Experiment gives unstrained SnS (Pnma) a band gap of 1.09 eV. alpha-SnS [Pnma] (+2% uniaxial strain along [001]) was studied in HSE06, where its theoretical energy band gap equals 1.4 eV.
Within r²SCAN+SOC, CuNb2Hf2 [#139] is found to have a ΔEf of -0.1 eV/atom.
Within PBEsol+DMFT, VTi2CN2 [#8] is found to have a largest screened d-shell local moment in the paramagnetic phase of 0.296 Bohr magnetons, an instantaneous d-shell moment (maximum over sites) of 1.735 Bohr magnetons and a QP mass enhancement of 1.254.
Within PET-MAD-S 1.6 (machine-learned potential), BiSc6Sb2S3 [#12] is found to have a polycrystalline shear modulus in the Voigt-Reuss-Hill approximation of 51.13 GPa, a modulus of elasticity (Hill average) of 125.7 GPa, a highest zone-center phonon frequency of the computed cell of 282.6 cm⁻¹, an energy of mixing ΔE_mix (reference states: Sc2BiS and Sc2SbS, both in space group R-3m) of 7.759 meV per atom, a νH of 0.229 and an isotropic aggregate VP of 5.240 km s⁻¹.
SnGaMg2 [#139] was studied in PET-MAD-S 1.6 (machine-learned potential), where its incompressibility equals 48 GPa.
Pd2LaBaSb2 [#164] was studied in PET-MAD-S 1.6 (machine-learned potential), where its minimum optical phonon frequency ω_min at the Γ point (imaginary modes negative) equals 26.78 cm⁻¹.
Within HSE06, CuGdO2 [#194] is found to have an electron band mass of 0.69 m0.
KRbCaZn2Se4 [Cm] was studied in AM05 (remark: doubtful: it includes the strain energy of another functional's geometry), where its ΔEf equals -1.2 eV/atom.